DFT results

Compound & Space group & System & Functional & Remark & Result & experiment \\
\hline
bcc tantalum & - & - & r²SCAN & - & ρ 16.65 g/cm³; cohesive energy (E_coh) 7.96 eV/atom; DOS at EF 1.226 per eV per atom & density 16.6 g/cm³ (bulk), cohesive energy 8.1 eV per atom (0 K) \\
Mg4HgSe5 & R3m, rhombohedral & (11-26) slab & r²SCAN & may be polar & surface energy γ 0.62 J/m2 & - \\
half-Heusler MgPdSb & F-43m & (100) surface & PBEsol & - & workfunction 4.34 eV & - \\
CuTaO3 & R-3c, rhombohedral & - & r²SCAN & - & ρ 8.83 g/cm³; energy above the lowest-energy combination of other phases 84 meV per atom; cohesive energy (E_coh) 6.31 eV/atom & - \\
DyPd8P2 & C2/m & - & r²SCAN & - & atomic volume 15.9 Å³/atom & - \\
CuPt-ordered Ga2AsP & R3m & - & r2SCAN+rVV10 & - & shear modulus of elasticity 53 GPa; Young's modulus of elasticity 130 GPa & - \\
BaSnSb2 & P2_1/m, monoclinic & - & r2SCAN+rVV10 & - & ρ 6.05 g/cm³; energy above the lowest-energy combination of other phases 16 meV per atom; cohesive energy (E_coh) 3.49 eV/atom; DOS at EF 0.04 per eV per atom & - \\
Cu3Ir4O12 & Im-3, cubic & - & r2SCAN, with independent particles & - & film k at 365 nm 1.21; film n at 365 nm 2.40 & - \\
Rb2SnO2 & P212121 & - & r²SCAN & - & enthalpy of formation -1.52 eV/atom & - \\
Hf3Ru2 & I4/mmm & - & r²SCAN & - & atomic volume 17.8 Å³/atom & - \\
chalcopyrite zinc silicon arsenide & I-42d, tetragonal & - & r2SCAN+rVV10 & - & ρ 4.75 g/cm³; energy above the lowest-energy combination of other phases -111 meV per atom; cohesive energy (E_coh) 3.42 eV/atom & density 4.7 g/cm³ (chalcopyrite) \\
Ta3Nb7 & C2/m & (111) surface & r²SCAN & - & surface energy γ 2.57 J/m2 & - \\